Computed values

rVV10 gives Pb4S3Se3Te2 (space group P3m1, trigonal) a volume of 28.7 Å³/atom.
BEEF-vdW gives InNi9Sb2 (space group P-3m1, trigonal) a volume of 13.2 Å³/atom.
PBEsol+D3(BJ) predicts that GaIn3Se3S (space group Cm, monoclinic) (under 4 GPa pressure) has a volume of 24.1 Å³/atom.
r2SCAN+D3(BJ)-ATM predicts that AuSrO2 (space group C2/m, monoclinic) has a volume of 15.7 Å³/atom.
HSE06 predicts that Pt2MoZr3Si3 (space group Amm2, orthorhombic) has a volume of 16.4 Å³/atom.
PET-OMat-S (machine-learned potential) predicts that SnSi3 (space group Pmmn) (-0.75% biaxial strain in the (010) plane) has a volume of 23.5 Å³/atom.
MACE-MPA-0 (machine-learned potential) gives GeGa2O4 (space group Ama2) (+2% biaxial strain in the (010) plane) a volume of 15.8 Å³/atom.
SevenNet-0 (machine-learned potential) predicts that InPb3O (space group Pm-3m, cubic) has a volume of 27.4 Å³/atom.